{"formula": "wurtzite GaN", "sg": "P63mc", "case": "P on N's site next to interstitial H, net spin 1 μB at charge 0 and 0 μB at charge -1, in a metastable form at charge -1", "xc": "r²SCAN + one-dimensional multiphonon theory with HSE06 coupling", "remark": "one charge is never the lowest (negative U); other routes probably dominate; depends on where the coupling is taken; such values missed their lab check badly, and real capture can be far faster", "σp (direct multiphonon, 300 K, q = -1) [cm²]": 1.8e-17}
{"formula": "hydroxyl-terminated monoclinic HfO₂(1̄11) with 2.3 terminal and 2.3 bridged OH per nm²", "case": "band of the Hf-O stretch of O bonded to three Hf and Mo (mixed with the Hf-O stretch of O bonded to Hf and Mo; Mo-O stretch of O bonded to three Hf and Mo; one mode per cell) at the reacting site before the step O-H* + O-MoO2Cl* → (O)2MoO2* + HCl (earlier: MoO2Cl2 binds at O-H and loses Cl as HCl), cell area 1.3 nm²", "xc": "rev-vdW-DF2", "remark": "other bonds also changed, which the equation doesn't show", "average interatomic distance in the bonds that stretch [angstrom]": 2.169}
{"formula": "Ge(001)-(2×1):H surface, apart from the reacting sites", "case": "reaction SiH3Cl(g) → SiH3* + Cl* (dissociative adsorption; SiH3 goes to the Ge atom and Cl to the Sn atom) at neighbouring atoms of two dimers in one row (bare Ge and bare Sn), 2.56 nm² surface cell", "xc": "rev-vdW-DF2//r²SCAN+rVV10", "remark": "not checked against measurements", "reactant adsorption energy (negative if bound) [eV]": -0.41, "reaction energy from separated reactants to product [eV]": -1.28}
{"formula": "molybdenum interstitial in amorphous TiSi₂O₆", "case": "net charge +1, mean of per-cell minimum-energy sites", "xc": "DFT-r2SCAN", "remark": "this method missed its lab check; a learned potential made the glass", "separation of the molybdenum atom from its closest neighbor [angstrom]": 2.01}